the reaction Ta(N(CH3)2)5(NH2)* → Ta(HN(CH3)2)(N(CH3)2)4(NH)* on N-terminated ε-TaN(10-11) by r2SCAN+rVV10//rev-vdW-DF2 (remark: this method puts whole depositions too far uphill) -> reaction energy (each species adsorbed separately) -0.04 eV
amorphous SiO₂ with 4.1 OH/nm², reaction O-H* + O-AlBr2* → (O)2AlBr* + HBr (later ligand exchange; following O-H* + AlBr3 → O-AlBr2* + HBr; the grafted Al is bonded to one O and one OH of the surface), 1.45 nm² simulation cell by ωB97M-V//r2SCAN+rVV10 (remark: not checked against measurements; one patch of a glass that a learned potential made) -> reaction energy (to the separated products, at the best site found) 1.32 eV
diamond(100)(2×1) with each dimer atom capped by one H, etch step (*C)2(*CH)CH → the surface without it + CH2(g) (CH2 leaving, with its neighbour's H), in-plane supercell area: 1.01 nm2 by ωB97M-V//r2SCAN+rVV10 (remark: not checked against measurements) -> reaction energy (to the separated products, at the best site found) 11.47 eV
reaction SiCl₂N(C(CH₃)(NCH₃))(CH₃)* → SiClN(C(CH₃)(NCH₃))(CH₃)* + Cl* on Ni/Si-terminated NiSi(010) (axes b < a < c) by RPBE//rev-vdW-DF2 (remark: not checked against measurements) -> reaction energy (each species adsorbed separately) -0.45 eV
the reaction N2H4* + I* → NH2NH* + HI* on Mo(321) precovered with 5.4 I per nm², 1.11 nm² cell by rev-vdW-DF2 (remark: not checked against measurements; the layer rearranges into a higher form than its reference, and a lower one may exist) -> reaction energy (each species adsorbed separately) 1.06 eV
decomposition of adsorbed Al(CH₃CH(CH₂)CH₃)2Cl to adsorbed Al(CH₃CH(CH₂)CH₃)2 and adsorbed Cl on RuAl(110) terminated by both Al and Ru by RPBE//rev-vdW-DF2 (remark: this method puts whole depositions too far uphill) -> reaction energy (each species adsorbed separately) 0.05 eV
amorphous Y2O3, reaction Y-O + NH3 → Y-NH2 + H-O of one molecule with one Y-O bond, at one 2.21 Å bond picked as typical, with the attacked Y bonded to 6 O, and the leaving O to 4 Y at angles of 94°, 106° and 132° to the bond by r2SCAN+rVV10 (remark: this method missed its lab check on reaction energies; a learned potential made the glass; other bonds change too; the search is unsure in glasses with a metal; the attacked bond doesn't fully break; includes a lasting rearrangement of the glass) -> reaction energy (from the free gas and the empty glass, negative if favourable) 1.38 eV
surface step Al(acac)(CH₃)* → Al(CH₃)* + acac* on the platinum (111) surface, acac: acetylacetonate by optB88-vdW//rev-vdW-DF2 (remark: this method puts whole depositions too far uphill) -> reaction energy (each species adsorbed separately) 1.37 eV
the reaction NH3* → NH2* + H* on Ir(211) precovered with 1.6 (MeCp) per nm², 1.82 nm² cell by optB88-vdW//rev-vdW-DF2 (remark: not checked against measurements) -> reaction energy (each species adsorbed separately) -0.66 eV
β-Si₃N₄(0001) with a mixed termination of 6.0 OH nm⁻² and 6.0 NH nm⁻², etch step (*N)SiF3 + HF(g) + H2O(g) → *NH + H2O(g) + SiF4(g) (HF breaking the last Si-N back bond, with H2O as the proton's relay; once the site has reacted with 2 HF), lateral cell size: 1.50 nm² by rev-vdW-DF2//r2SCAN+rVV10 (remark: not checked against measurements; the reference surface relaxed to a lower form; the surface is metastable, as it has a lower form) -> reaction energy (from the separated reactants to the separated products) -0.73 eV, reaction energy (from the separated reactants to the adsorbed products, before desorption) -1.54 eV, desorption energy of both gaseous products 0.81 eV
reaction Ni(tmeda)(C2H5)Cl* → Ni(tmeda)Cl* + C2H5* on Ni(111), tmeda: tetramethylethylenediamine by RPBE//rev-vdW-DF2 (remark: this method puts whole depositions too far uphill) -> reaction energy (each species adsorbed separately) -1.06 eV
dissociation of adsorbed CH₂C into adsorbed CHC and H on the Si/Ti-terminated Ti₅Si₃(0001) surface by rev-vdW-DF2 (remark: not checked against measurements; the program warned about an electronic state; an adsorbed atom has sunk below the surface) -> reaction energy (each species adsorbed separately) -1.54 eV
otherwise H-covered Ge(110), reaction AsH2* + H* → AsH* + H2(g) (elimination from an adsorbed fragment; the group's H leaves with the other site's H) at two bonded surface atoms (Ge-AsH2 and Ge-H), 1.36 nm² cell by rev-vdW-DF2//r2SCAN+rVV10 (remark: not checked against measurements; the path's product lies well above the lowest) -> reaction energy (to the separated products) 1.55 eV, reaction energy (to the adsorbed products, before desorption) 1.49 eV, desorption energy of the gaseous product 0.05 eV
adsorbed Al(C₂H₅)₃I → adsorbed Al(C₂H₅)₃ + adsorbed I on η2-CuAl(001) with Al/Cu termination, lattice axes labelled so that b < c < a by rev-vdW-DF2 (remark: this method puts whole depositions too far uphill) -> reaction energy (each species adsorbed separately) -0.35 eV
(2×1) Si₀.₅Ge₀.₅(100) with one chlorine atom chemisorbed on each atom of the surface dimers, etch step (*Ge)SiCl3 + *Ge-Cl → *Ge + *Ge + SiCl4(g) (SiCl4 leaving, with a neighbour's Cl; once the site has reacted with 2 Cl2), at the Si that starts bonded to Cl at 2.07, Cl at 2.07, Cl at 2.08, Cl at 2.68 and Ge at 2.55 Å, whose 2.55 Å bond breaks, 1.22 nm² cell by RPBE//r2SCAN+rVV10 (remark: not checked against measurements; includes the strain of a crowded layer; may include the relief of strain in an etched pit; one random arrangement of the alloy) -> reaction energy (to the adsorbed products, before desorption) -3.88 eV
hydroxylated α-Al2O3(0001), with 15.3 bridging OH per nm², reaction O-H* + Y(MeCp)3 → O-Y(MeCp)2* + MeCpH (first ligand exchange), 1.37 nm² cell by rev-vdW-DF2//r2SCAN+rVV10 (remark: not checked against measurements) -> reaction energy (from the separated reactants to the separated products) -0.02 eV, reaction energy (from the separated reactants to the separated products, at the best site found) -0.57 eV, reaction energy (from the separated reactants to the adsorbed products, before desorption) -0.48 eV, desorption energy of the gaseous product 0.46 eV